Simulation summary

SiO2(101) (α-cristobalite, 4.9 single silanols/nm²), band of the O-H stretch of OH bonded to Si (2 modes per cell) at the reacting site after the step O-Hf(C5H5)2Cl* + H2O → O-Hf(C5H5)2(OH)* + HCl (earlier: HfCp2Cl2 binds at O-H and loses Cl as HCl), slab model with a cell area of 1.6 nm²
functional: DFT-PBEsol
remark: not checked against measurements; another conformer than in r2SCAN+rVV10; the product may have lower forms
infrared intensity I⊥ (per cell, field perpendicular to the surface plane): 34 km/mol

Si(001)(2×1)-Cl, band of the symmetric Si-Cl stretch of Cl bonded to Si (mixed with the Si-Si stretch of Si bonded to three Cl and Si; motion of the slab's own bonds; one mode per cell) at the reacting site after the step SiCl2(g) + Cl* → SiCl3* (at a surface Si atom), slab model with a cell area of 2.4 nm²
functional: DFT-PBEsol
remark: not checked against measurements; the product may have lower forms; less sure, as it couples to atoms that were held; rough, from few k-points
in-plane infrared intensity Ix + Iy per cell: 3.3 km/mol

(0001) face of beta-Si3N4 carrying 6.0 NH2 sites and 6.0 NH sites per nm², band of the bend of CH bonded to two C (the 3rd highest in wavenumber of 9 such; 2 modes per cell) at the reacting site after the step N-H* + SiPh(OMe)3 → N-SiPh(OMe)2* + MeOH, slab model with a cell area of 1.5 nm²
functional: DFT-PBEsol
remark: not checked against measurements; the product may have lower forms
infrared intensity I⊥ (per cell, field perpendicular to the surface plane): 1.9 km/mol

a-InGaZnO4 terminated by OH at an areal density of 6.9 nm⁻², band of the O-H stretch of hydrogen-bonded OH bonded to two Zn (one mode per cell) at the reacting site before the step O-SiH2(NEt2)* + H2O → O-SiH2(OH)* + HNEt2 (earlier: SiH2(NEt2)2 binds at O-H and loses NEt2 as HNEt2), slab model with a cell area of 1.2 nm²
functional: DFT-PBEsol
remark: not checked against measurements; one small patch, and a learned potential made the glass; rough, from few k-points
in-plane infrared intensity Ix + Iy per cell: 480 km/mol